[r2SCAN+rVV10] a free-standing (001) film of 10 cation layers cut from rutile (P42/mnm) TiO2, 2×2 cell, with 2 × (3 O replaced by 2 N) on each face per 84 Å² cell (remark: not checked against measurements): cation layer 1–2 spacing (numbering from the higher-E_vac side) = 1.710 Å, cation layer 2–3 spacing (numbering from the higher-E_vac side) = 1.295 Å, cation layer 3–4 spacing (numbering from the higher-E_vac side) = 1.613 Å, cation layer 4–5 spacing (numbering from the higher-E_vac side) = 1.383 Å, cation layer 5–6 spacing (numbering from the higher-E_vac side) = 1.541 Å, cation layer 6–7 spacing (numbering from the higher-E_vac side) = 1.464 Å
[r2SCAN+rVV10] free-standing fluorite (Fm-3m) CeO2(100) slab with 6 cation layers, relaxed in-plane lattice parameters, as-cut surface areas, clean surfaces (remark: not checked against measurements): separation of cation layers 1 and 2 (layer 1 outermost, mean of the two faces) = 2.699 Å, separation of cation layers 2 and 3 (layer 1 outermost, mean of the two faces) = 2.753 Å, separation of cation layers 3 and 4 (layer 1 outermost, mean of the two faces) = 2.704 Å